First-principles data

According to DFT-LDA, a neutral Ba vacancy (V_{Ba}) in tetragonal BaAg₂Al₂ [I4/mmm, no. 139] (25-atom cell, from the pure elements) (remark: doubtful: it includes the strain energy of another functional's geometry) has a defect formation enthalpy ΔHf of 4.0 eV.
According to HSEsol, a (101̄1) slab of rhombohedral In₂Te₃ [R3̄c, no. 167] (12.2 Å film) has a calculated bandgap of 0.9 eV. In experiments on bulk In2Te3 (F-43m), the band gap is 1.0 eV (298 K).
According to r²SCAN+SOC, a neutral Al vacancy (next to 6 Al, 3 Mo and 3 Nb) in Nb2MoAlC2 [P3m1] (48-atom cell) has an average DOS within approximately ±0.4 eV of the Fermi level of 0.403 states/eV per atom.
At the GGA-PBEsol level, cubic Fr₃FeF₆ [Fm3̄m, no. 225] shows a lowest Γ-point phonon frequency excluding acoustic modes (imaginary reported as negative) of -60.10 cm^-1.
At the MACE-MPA-0 (machine-learned potential) level, a Pt atom occupying an Au lattice site (Pt_{Au}) in tetragonal MnPd₉Au₂ [P4/mmm, no. 123] (1 in 8) shows an energy of substitution of 0.1 eV.
According to HSE06 hybrid DFT, Se substituting for Mg in MgSiO3 post-perovskite [Cmcm] (1 in 6) has a calculated max. energy gap near EF of 3.604 eV and a calculated energy gap between occupied and unoccupied states of 3.604 eV. In experiments on undoped MgSiO3 (enstatite, Pbca), the band gap is 8.8 eV (300 K, normal-incidence specular reflectance).
At the r2SCAN meta-GGA level, a Ge atom occupying a Si lattice site (Ge_{Si}) (5-fold site) in tetragonal YIrSi₃ [I4mm, no. 107] (1 in 15) shows an energy of substitution of 0.3 eV.
At the GGA-PBEsol level, a Ga atom occupying a Fe lattice site (Ga_{Fe}) (next to 4 Fe, 3 Ni and 5 Pt) in triclinic Fe₅Pt₄Ni₄ [P1̄, no. 2] (1 in 10) shows a cell parameter a of 3.631 Å, a cell length b of 6.932 Å, a c-axis lattice parameter of 6.919 Å, a ⟨dNN⟩ (dopant site, 12-fold coordination) of 2.640 Å and an atomic volume change ΔΩ/Ω0 of 0.598 %.
According to GGA-PBEsol, tetragonal Ba₄Mg₄PbGe₃ [I4mm, no. 107] has an average volume per atom of 29 Å³ per atom.
According to revPBE0, triclinic ordered In₀.₂₅Ga₀.₇₅P₀.₂₅As₀.₇₅ [P1, no. 1] has a calculated max. energy gap near EF of 1.792 eV and a calculated energy gap between occupied and unoccupied states of 1.792 eV.
According to vdW-DF-cx, rhombohedral ordered IrAsTe₀.₂₅Se₀.₇₅ [R3, no. 146] (remark: doubtful: it includes the strain energy of another functional's geometry) has a mixing enthalpy with respect to P213 IrAsTe and P213 IrAsSe of 21.93 meV per atom.
At the HSE06 hybrid DFT level, Mg6STeSe4 [C2/m] shows an average distance from Se to its 6 nearest neighbors of 2.742 Å and an average distance from Te to its 6 nearest neighbors of 2.865 Å.
At the DFT-LDA level, a Rh atom occupying a Ti lattice site (Rh_{Ti}) in rhombohedral Ti₃Ni₄ [R3̄, no. 148] (1 in 12) shows an average DOS within approximately ±0.4 eV of the Fermi level of 0.861 states/eV per atom.
At the DFT-LDA level, hexagonal Mn₅Si [P6̄2m, no. 189] shows an average DOS within approximately ±0.4 eV of the Fermi level of 1.119 states/eV per atom.
According to HSE06 hybrid DFT, CdZn4S2Se3 [Imm2] has a cell parameter a of 3.998 Å, a cell length b of 4.015 Å, a c-axis lattice parameter of 28.53 Å, a mass density of 4.894 g/cm3, a ⟨dNN⟩ of 2.428 Å and a minimum atomic pair distance r_min of 2.378 Å.
At the MVS level, CsKSiF2Br2Cl2 [F222] (remark: doubtful) shows a hole effective mass (harmonic mean over directions) of 1.687 m0.